First-principles data

| Compound | Case | Functional | Remark | Result |
|---|---|---|---|---|
| bare Ge(100), with buckled dimers (p(2×2)) | SiH3Cl adsorbed, 1.28 nm² cell | optB88-vdW//r2SCAN+rVV10 | not checked against measurements | molecular E_ads, negative for exothermic adsorption -0.48 eV |
| otherwise clean Si(001)-2×1 | reaction F* + H* → HF(g) (recombinative desorption) at neighbouring atoms of two dimers in one row (Si-F and Si-H), 2.36 nm² cell | r2SCAN+rVV10 | this method missed its lab check on barriers | activation barrier 2.88 eV; backward barrier from the adsorbed products 0.05 eV; effective energy barrier including the desorption step (largest climb from any state to any later state) 3.01 eV |
| a 2-atom Ni cluster on monolayer MoS2 | lowest heaped or upright form | r2SCAN+rVV10 | - | d_min(Ni-Ni) in the cluster 2.19 Å; shortest bond length to surface S 2.16 Å; qB(cluster) 0.33 e; Hirshfeld net spin population N↑ − N↓ of the cluster 2.1 μB; energy to detach the cluster from the support with its shape held frozen (positive if bound) 2.85 eV |
| gas-phase dissociative ionization e⁻ + SnMe3(CF3) → SnMe2(CF3) + CH3⁺ + 2 e⁻ | - | ωB97M-V//ωB97X-D3(BJ) | not checked against measurements | thermochemical threshold Eth(0 K) 12.75 eV |
| the aqueous cleavage of the Si-N bond of Si(NHSiH3)2(OH)-NHSiH3 (a cluster model of silicon nitride) by H2PO4⁻ | 3 further explicit waters, etchant at 1 mol/L, associative path | ωB97M-V/C-PCM//B3LYP-D4 | this method missed its lab check | relative Gibbs energy of the pre-reactive complex (25 °C, separated reactants as zero) 11.4 kJ mol⁻¹; ΔG_TS1 referenced to the separate reactants (Si–O bond making and H transfer, T = 25 °C) 55.2 kJ mol⁻¹; free-energy difference at 25 °C (first intermediate, an adduct, minus separated reactants) 35.1 kJ mol⁻¹; ΔG(IM2) relative to isolated reactants (adduct, T = 25 °C) 24.9 kJ mol⁻¹; Gibbs free energy of TS2 (Si–N bond cleavage) relative to the separated reactants at 25 °C 26.6 kJ mol⁻¹; relative free energy of the product complex (PC) at 25 °C, with the sum of the isolated reactants set to zero -27.6 kJ mol⁻¹ |
| bare Ru(0001) | surface Ru atom (bonded to H and 9 Ru, and to C of the adsorbate; level with the adsorbate-free surface's top heavy atom; one of 3 alike) beside reacted GaEt3 (split into C2H5Ga (on Ru) and 2 × C2H5 (on Ru)), coverage 0.99 per nm² | PBEsol ΔSCF on r2SCAN+rVV10 geometries | its lab check passed, but had no case like this; other products may be lower | binding energy of the Ru 3d5/2 photoemission line (zero at the Fermi level, calibrated using one measured line) 279.78 eV; ΔBE(Ru 3d5/2) vs. the substrate peak -0.21 eV |
| the aqueous half-reaction [Cu(C4H5NO4)(H2O)3] + e⁻ ⇌ [Cu(C4H5NO4)(H2O)]⁻ + 2 H2O | ligand, in any protonation state: iminodiacetate | r2SCAN-D4/SMD//B3LYP-D4 with 12 explicit outer waters | the method's mean absolute error on like measurements is 0.30 V | standard redox potential (vs. SHE) -0.49 V |
| the reaction WCl6* + Si* → WCl5* + SiCl* on Si-terminated tetragonal WSi2(112) | - | optB88-vdW//rev-vdW-DF2 | this method puts whole depositions too far uphill | reaction energy at infinite separation of the adsorbed species -0.95 eV |